First-principles data

r²SCAN gives Au2Zn(01-12) surface (space group P-3m1, #164) an E_surf of 0.77 J/m².

r²SCAN predicts that Ru3O3F8 (space group C2/c, #15) has a net spin moment of 0.00 μ_B/atom.

r²SCAN predicts that VWMn2Si8 (space group Pmmm) has a modulus of rigidity of 168 GPa and an elastic modulus of 394 GPa.

r2SCAN+rVV10 gives BiHf5Si5BO24(1 0 0) surface (space group Imm2, #44) an ionisation potential from a semi-local functional of 7.81 eV and a CBM depth below vacuum (semi-local functional) of 6.38 eV.